With r2SCAN, we obtain for Al2O3 covered by LaTi (remark: a learned potential made the glass) a vacuum work function of the electrode cleaved from the insulator of 2.75 eV and an unrelaxed work of adhesion of 3.12 J/m².

With r2SCAN+rVV10 with HSE06 band edges, we obtain for R-3m NaHoS2(10-14) on Pm-3m SrTiO3(100) (remark: 4f levels left out) a ΔEv (NaHoS2 relative to SrTiO3) of 1.74 eV and a ΔEc (NaHoS2 relative to SrTiO3) of 1.52 eV.